| Compound | Case | Method | Remark | Ionization energy (IE) from the bulk VBM to the mean vacuum level of the two faces [eV] |
|---|---|---|---|---|
| a free-standing (111) film of 6 cation layers cut from monoclinic (P21/c) HfO2 | bare | one-shot HSE06 on r²SCAN+rVV10 orbitals and geometries | this method missed its lab check; the k-mesh can miss a band edge | 8.12 |